DFT results

formula; functional; relaxation energy of the first electron [eV]; correlation energy U [eV]
neighboring Sn–vacancy pair in HfO2 (4-fold vacancy site, Δμ(O) = −3 eV); VASP (PBEsol, Makov-Payne); 1.39; -0.494